Calculations on AlCoHf (P31m, trigonal) with r2SCAN+rVV10 yield a density of states within about 0.4 eV of the Fermi energy of 0.644 states/eV per atom.

Calculations on a neutral Hf-on-Mg antisite in MgSc2Hf (P4/mmm) (48-atom cell) with GGA-PBEsol yield a density of states within about 0.4 eV of the Fermi energy of 1.149 states/eV per atom.

With r²SCAN, we obtain for Na substituting for Sr in SrCaGa4 (F-43m) (25% Na) a density of states within about 0.4 eV of the Fermi energy of 0.421 states/eV per atom.

Calculations on Sn3Y5 (P6_3/mcm, hexagonal) with r2SCAN+SOC yield a density of states within about 0.4 eV of the Fermi energy of 0.583 states/eV per atom.

Calculations on LaNiCu2 (R3m) with GAM yield a density of states within about 0.4 eV of the Fermi energy of 0.723 states/eV per atom.

Calculations on Ca4Ag3Ge (R-3m) with DFT-LDA yield a density of states within about 0.4 eV of the Fermi energy of 0.445 states/eV per atom.

Calculations on a neutral palladium vacancy (V_Pd) (next to 4 Ag and 8 Pd) in AgAuPd6 (P4/mmm, tetragonal) (32-atom cell) with HSE yield a density of states within about 0.4 eV of the Fermi energy of 0.719 states/eV per atom.

Calculations on Zr3Pt2AuAl3 (P31m) with r2SCAN+SOC yield a density of states within about 0.4 eV of the Fermi energy of 0.479 states/eV per atom.

Calculations on Hf6In2Ru (P-62m, hexagonal) with r2SCAN+SOC yield a density of states within about 0.4 eV of the Fermi energy of 0.950 states/eV per atom.

With r²SCAN, we obtain for GaSb3SnZn (Imm2, orthorhombic) a density of states within about 0.4 eV of the Fermi energy of 0.067 states/eV per atom.

Calculations on Ca substituting for Sr in Sr2Cu4GeAs3 (C222) (1 in 6) with r²SCAN yield a density of states within about 0.4 eV of the Fermi energy of 0.300 states/eV per atom.

With r2SCAN+D4, we obtain for phosphorus on the sulfur site (P_S) (site 3 of 3) in Ag2GaS3 (Cc, monoclinic) (1 in 24) a density of states within about 0.4 eV of the Fermi energy of 0.517 states/eV per atom.

Calculations on Y2CoNi3Ge4 (P-4m2) with GGA-PBEsol yield a density of states within about 0.4 eV of the Fermi energy of 0.557 states/eV per atom, a DOS spin polarization near EF of -0.05 % and a largest local spin magnetic moment μ_spin of 0.648 μ_B.

Calculations on a neutral platinum vacancy (V_Pt) (5-fold site) in Ge4InPt3Sr2 (P-4m2, tetragonal) (30-atom cell) with HSE12 yield a density of states within about 0.4 eV of the Fermi energy of 0.320 states/eV per atom.

Calculations on TiNbW2N4 (Pmm2) with MS-PBEl yield a density of states within about 0.4 eV of the Fermi energy of 0.310 states/eV per atom.

Calculations on a neutral gold vacancy (V_Au) in AuBi2Y (C2/m, monoclinic) (32-atom cell) with HSEsol yield a density of states within about 0.4 eV of the Fermi energy of 0.368 states/eV per atom.